r²SCAN+rVV10 run on Mo(110) (clean surface), trimethoxy(phenyl)silane adsorbed, lateral cell area: 1.12 nm² (remark: crowded by its periodic images) finished: supercell dipole moment change due to adsorption, positive when the positive end points to the vacuum = 1.01 e Å, adsorption-induced work function change = -1.68 eV, zero-point energy correction to the adsorption energy = -0.10 eV, adsorption entropy ΔS_ads at 250 °C and 1 bar, harmonic approximation = -252 J/(mol K)
r2SCAN meta-GGA run on Y/Ta co-substituted Pca2₁ ZrO2 (Y on 12.5% of cation sites, Ta on 12.5% of cation sites), zero stress, one Zr24Y4Ta4O64 SQS supercell, coherent switching path through the t-phase (remark: not checked against measurements) finished: polarisation switching barrier = 27.9 meV per formula unit, ΔE between final and initial polarization states, E_final − E_initial, with dopants kept on their original sites = -1.7 meV per formula unit, spontaneous polarization Ps (half the switched charge along c) = 49.7 μC cm⁻²
RPBE//r²SCAN+rVV10 run on initially bare Ge(100), with buckled dimers (p(2×2)), after adsorbing 1.6 H per nm², reaction 1/2 H2(g) → H(surface), 1.28 nm² cell (remark: r2SCAN+rVV10 missed its lab check on metals) finished: ΔEr averaged over coverage from 0 to this value = -0.34 eV
harmonic transition-state theory on r²SCAN+rVV10//rev-vdW-DF2 run on Mo(NH3)Cl2* dissociation to Mo(NH2)Cl2* and H* on the Mo/N termination of β-Mo2N(001) (remark: the same calculation in rev-vdW-DF2 missed its lab check on barriers; a much lower path may exist) finished: log10 kf(200 °C) in s⁻¹ = -0.4, log10 kf(300 °C) in s⁻¹ = 1.9, log10 kf(400 °C) in s⁻¹ = 3.4, log10(k_rev/s⁻¹) at 300 °C, per site at unit coverages = -2.4
scalar-relativistic PBE0 run on two-atom system of uncharged Ga and Rb in free space, pair energy minus the sum of the isolated-atom energies, lowest state found (remark: not checked against measurements) finished: two-body interaction energy at 1.2 Å separation = 61.11 eV, two-body interaction energy at 1.3 Å separation = 41.88 eV, two-body interaction energy at 1.4 Å separation = 28.95 eV, two-body interaction energy at 1.5 Å separation = 20.21 eV, two-body interaction energy at 1.6 Å separation = 14.26 eV, two-body interaction energy at 1.8 Å separation = 7.252 eV
B3LYP-D4/C-PCM run on second transition state in the aqueous cleavage of the Al-O bond of Al(OH)2(H2O)-OSi(OH)3 (a cluster model of a silicate of Al) by NH2OH (by its O), 3 further explicit waters, etchant at 1 mol/L, a path on which the metal first binds the new group; at this point: 2 H transfers finished: aluminum–oxygen separation along the bond to the leaving group = 1.940 Å, absolute value of the imaginary frequency = 302 cm-1
PBE0-D3(BJ)//ωB97X-D3(BJ) run on pre-reactive complex of WOF4 and SiH2Cl2 in their gas-phase addition to form W(SiH2ClO)ClF4, multiplicity = 1 (remark: not checked against measurements) finished: enthalpy at 298 K with respect to the infinitely separated reactants = -24.5 kJ/mol
r²SCAN+rVV10 run on Ti(OMe)4 adsorbed on hydroxylated monoclinic HfO2(-111), with 2.3 terminal OH and 2.3 bridging OH per nm², molecular adsorption, coverage 0.76 nm⁻² (remark: a bond of the surface opens) finished: net atoms-in-molecules (Bader) charge on the adsorbate = -0.04 e, adsorption-induced vacuum level shift = -1.25 eV
r²SCAN with a full core hole run on low-density a-InGaZnO4 model with ρ = 5.24 g·cm⁻³, O atom (neighbours In at 2.05 Å (which has 5 O), Zn at 2.06 Å (4 O), Zn at 2.06 Å (4 O), Zn at 2.09 Å (4 O)), quenched sample no. 4, free of defects, convolved with a 1 eV broadening function, energies calibrated on the observed peak of ZnO (remark: such values missed their lab check; a learned potential made the glass) finished: E_onset (O K-edge, σ = 0.25 Mb) = 531.10 eV, centroid energy of the O K-edge absorption spectrum between 528 and 548 eV = 538.19 eV, 1st peak energy in O K-XANES (of 2 peaks) = 534.5 eV, O K-edge absorption peak energy (2nd of 2 peaks) = 536.8 eV
rev-vdW-DF2//r²SCAN+rVV10 run on amorphous WO3 with 4.1 OH per nm² (a model of tungsten's native oxide), reaction [C2H3O2]* + HfCl4 → Cl* + [C2H3O2]HfCl3 at a full inhibitor layer of acetic acid (bound by AcOH + OH* → C2H3O2* + H2O; 3.4 per nm²), less one molecule per cell,, 1.46 nm² cell (remark: not checked against measurements; from a constrained structure, not a true saddle; one patch of a glass that a learned potential made) finished: ETS relative to the separated reactants = 0.11 eV
rev-vdW-DF2 run on an adatom of Au on free-standing monolayer arsenene (buckled honeycomb) (remark: not checked against measurements) finished: neutral-state formation energy with face-centred cubic gold as the reference phase = 1.72 eV
ωB97X-D3(BJ) run on gaseous Rh(CH3CH(CH3)O)(CH2CHCH2)2 finished: dipole moment = 3.53 D
optB88-vdW//rev-vdW-DF2 run on *CH3CH(CH3)NCHCNCH(CH3)CH3 → *CH3CH(CH3)NCHC + *CH3CH(CH3)N on the Si-terminated (111) facet of CoSi2 (remark: the same calculation in rev-vdW-DF2 missed its lab check) finished: Ea from the adsorbed reactant = 1.13 eV
RPBE on rescaled r²SCAN geometries run on one nitrogen atom introduced into the amorphous WN structure, in one cell, at the highest saddle of the easiest endless path, with nearby atoms W 1.95, W 2.01, W 2.08, N 2.16, W 2.26 Å away, without zero-point energy (remark: not checked against measurements; a saddle's energy may be too low, if the glass itself settled; one hop may have a higher saddle; exchange with the host's own atoms wasn't searched, and may be easier; for H in metallic glasses such barriers are mostly above the measured ones; a learned potential made the glass) finished: activation energy for permeation per atom relative to N2 gas = 2.53 eV, activation barrier for diffusion = 2.62 eV
RPBE//r²SCAN+rVV10 run on fluorinated beta-Ga2O3(010), 11.6 F/nm², reaction Ga* + 3 F* + 2 HNMe2(g) → Ga vacancy + GaF(NMe2)2(g) + 2 HF(g) at a top Ga atom (originally bonded to 3 F and 2 O), lateral cell area of 1.37 nm² (remark: r2SCAN+rVV10 missed its lab check on which materials etch; the surface is metastable, as it has a lower form) finished: net reaction energy per atom removed = 3.19 eV
r²SCAN on r²SCAN+rVV10 geometries run on phosphosilicate glass (PSG) with P:Si = 1:8 (Si32P4O74 model), one CH4 molecule, site of lowest insertion energy in one supercell, nearest atom of the unperturbed glass 2.77 Å from its center, tightest contact H–O 2.48 Å (remark: not checked against measurements; the glass is a bond-switching model) finished: energy of solution from the gas phase (negative if energetically favourable) = 0.17 eV